Ni3GeS5 (P21/c); r2SCAN+rVV10; calculated E_gap: 0.00 eV
ZnPdScF7 (P1); DFT-r2SCAN; V/N: 14.1 Å³ per atom
MoAu5P4 (P4/mmm); r2SCAN+rVV10; magnetic moment: 0.00 μB per atom
FeGa2 (I4/mmm); DFT-r2SCAN; theoretical density: 8.06 g/cm3; crystal binding energy relative to isolated atoms: 3.40 eV per atom; DOS at E_F: 0.049 per eV per atom
CoCu (P-6m2); DFT-r2SCAN; magnetic moment: 0.89 μB per atom
LaPt4Tl (P63mc); DFT-r2SCAN; theoretical density: 16.02 g/cm3; crystal binding energy relative to isolated atoms: 5.54 eV per atom; DOS at E_F: 0.301 per eV per atom
Mg3MoN4(10-10) surface (P63mc); DFT-r2SCAN; E_vac − E_VBM: 4.75 eV
YCoC(001) surface (P42/mmc); DFT-PBEsol; workfunction: 4.77 eV
Sc6Os7Al8Si8(100) surface (Fm-3m); DFT-r2SCAN; surface formation energy: 1.80 J m-2
tripotassium orthovanadate (K3VO4) (I-42m), (100)-oriented surface; DFT-r2SCAN (remark: perhaps lowered by a distortion); surface formation energy: 0.36 J m-2
RaRhCuH6 (Cmcm); DFT-r2SCAN; calculated lowest direct bandgap: 1.35 eV
In4WO5 (P-1); DFT-r2SCAN; V/N: 18.2 Å³ per atom
ZnScNb2N5 (Cm); DFT-r2SCAN; enthalpy of formation: -1.11 eV per atom
Cu7Sn (Pmmn), no spin; DFT-r2SCAN; theoretical density: 8.93 g/cm3; crystal binding energy relative to isolated atoms: 3.79 eV per atom; DOS at E_F: 0.309 per eV per atom
Cu3FeGaRh3O9 (P3m1); r2SCAN+U; E: 141 GPa
Na2Li2AgCl5 (Immm); DFT-r2SCAN; theoretical density: 2.89 g/cm3; energy relative to competing phases: 16 meV per atom; crystal binding energy relative to isolated atoms: 3.25 eV per atom